First-principles data

r2SCAN predicts that monoclinic Ti4Y3GdO12 in Pm, no. 6 (remark: not the ground state) has a formation energy of -3.53 eV atom⁻¹.
PBEsol gives hexagonal Mn2CSb in P63/mmc, no. 194 an elastic constant C44 of -3.80 GPa and a largest on-site spin moment of 1.935 μ_B.
BEEF-vdW gives rhombohedral GaAg3Ca2 in R-3m, no. 166 a D(E) averaged from about 0.2 eV below to about 0.2 eV above EF of 0.563 states/eV per atom.
r2SCAN predicts that rhombohedral PbGa3Co4 in R-3m, no. 166 has an elastic constant C33 of 138.0 GPa, an elastic constant C44 of 33.68 GPa, a VRH Poisson's ratio of 0.355, a longitudinal sound velocity vl (polycrystalline) of 4.391 km s⁻¹, a polycrystalline transverse sound velocity of 2.081 km s⁻¹ and a Debye temperature derived from elastic moduli of 294.3 K.
PBEsol+SOC predicts that tetragonal AlNb2Ti in P42/mmc, no. 131 has a computed band gap Eg of 0.00 eV.
r2SCAN+D3(BJ) predicts that monoclinic WNbTaS6 in Cm, no. 8 has an average of the 6 shortest interatomic distances from the W site of 2.461 angstrom.
HSE06 gives tetragonal Zn2AuYGe in I4mm, no. 107 (remark: without LO-TO splitting) a highest optical phonon frequency at Γ of 230 cm^-1.
TASK predicts that tetragonal MoSrS4 in I41/amd, no. 141 (+4.5% biaxial strain in (001), no Poisson relaxation) has a computed minimum direct band gap of 1.970 eV.